Simulation summary

Crystal, Space group, Case, Theory, Remark, Formation enthalpy [eV]
AlGa2ScO6, Cm, "neutral missing Ga atom (site 2 of 2), 30-atom supercell, referenced to the pure elements", DFT-PBE, -, 8.5
cubic strontium titanate, -, "neutral missing O atom, 40-atom supercell, referenced to the pure elements", DFT-PBE, doubtful, 5.2